* Li3Pd2H5 in #71: r2SCAN with the coupling to phonons r2SCAN Sommerfeld coefficient 4.35 mJ/(mol K²)
* LiTi2Rh4In in #123: r2SCAN with the coupling to phonons r2SCAN Sommerfeld coefficient 3.64 mJ/(mol K²)
* LaTlPb2 in P4/mmm: r2SCAN with the coupling to phonons r2SCAN Sommerfeld coefficient 4.91 mJ/(mol K²)
* Nb12SnGe3 in #202: r2SCAN with the coupling to phonons r2SCAN Sommerfeld coefficient 126.56 mJ/(mol K²)
* SrAcTl2 in Amm2: r2SCAN with the coupling to phonons r2SCAN Sommerfeld coefficient 9.69 mJ/(mol K²)
* SrRhH3 in #221: r2SCAN with the coupling to phonons r2SCAN Sommerfeld coefficient 2.56 mJ/(mol K²)
* NaPdTe in F-43m: r2SCAN with the coupling to phonons r2SCAN Sommerfeld coefficient 7.13 mJ/(mol K²)
* Ti2Cu2SiP in #99: r2SCAN with the coupling to phonons r2SCAN Sommerfeld coefficient 9.22 mJ/(mol K²)
* LiSn2As2 in R-3m: r2SCAN with the coupling to phonons r2SCAN Sommerfeld coefficient 6.63 mJ/(mol K²)
* Th2ReTc2Al in #63: r2SCAN with the coupling to phonons r2SCAN Sommerfeld coefficient 22.39 mJ/(mol K²)
* fluorite-type RhH2: r2SCAN with the coupling to phonons r2SCAN Sommerfeld coefficient 2.37 mJ/(mol K²)
* PdH in #160: r2SCAN with the coupling to phonons r2SCAN Sommerfeld coefficient 2.36 mJ/(mol K²)
* D022 TaPd3 in I4/mmm: r2SCAN with the coupling to phonons r2SCAN Sommerfeld coefficient 3.67 mJ/(mol K²)